Simulation summary

formula & theory & surface energy [J/m²] & clearing potential [eV] & distance to a phase boundary [eV] \\
\hline
Bi in Si(001) at −2% strain under Sb at Δμ = −0.29 eV & DFT (r2SCAN) & 0.638 & -1.02 & 0.73 \\